Q: What does rev-vdW-DF2 give for cleavage of hydrogen from surface-bound SiH₂Br, with SiHBr and H both staying adsorbed, on TaSi₂(101̄2) terminated by silicon (remark: this method missed its lab check; further bonds break past the saddle)?
A: The activation energy (Ea) relative to the adsorbed reactant state is 0.05 eV.

Task: estimate the r²SCAN+rVV10 result for the band of the O-H stretch of OH bonded to two Al (the lower in wavenumber of 2 such; one mode per cell) at the reacting site before the step O-H* + SiCl4 → O-SiCl3* + HCl on α-Al₂O₃(0001) (hydroxylated, bridging OH: 15.3 nm⁻²) (lateral cell size 1.4 nm²) (remark: such values missed their lab check in r2SCAN+rVV10).
Answer: harmonic frequency 3806 cm-1, anharmonicity-corrected wavenumber (Morse model) 3619 cm-1 and harmonic vibrational frequency upon H-to-D isotopic substitution 2769 cm-1

Q: What does rev-vdW-DF2 on r²SCAN+rVV10 geometries give for Co adatom on free-standing 1L 1H-WS₂ with a V_W + 3V_S defect complex of adjacent sites, cut from the upper face (remark: the same calculation in r2SCAN+rVV10 missed its lab check)?
A: The binding energy at the most stable site, relative to the free atom (positive = bound) is 5.56 eV, the ETS − E_free atom for penetration through the sheet is -5.58 eV, the most favourable site energy, adatom on the perfect sheet taken as zero is -3.05 eV and the ETS for penetration vs. adatom on the pristine sheet is -3.07 eV.

Task: estimate the HSE06 on r²SCAN geometries result for an O atom (bonded to 2 Ga and 1 Zn at 1.89 to 2.02 Å) in amorphous InGaZnO₄ generated with a cooling rate of 270 K/ps (quenched sample no. 8, free of defects) (remark: such values missed their lab check; a learned potential made the glass).
Answer: nuclear quadrupole coupling constant C_Q of ¹⁷O 5.09 MHz